DFT results

Crystal, Case, Theory, Remark, "Binding energy of 3 H atoms relative to separate interstitials 5.0 Å into amorphous InGaZnO4 (positive if bound), Fermi level in the middle of the amorphous InGaZnO4 band gap [eV]"
Ga vacancy with added 3 H near the interface of amorphous SiO2 on amorphous InGaZnO4 (model 2), distance from interface 1 into the amorphous InGaZnO4: 2.4 Å, HSE06, one site in one model; includes a wider rearrangement of the stack; not checked against measurements, 0.80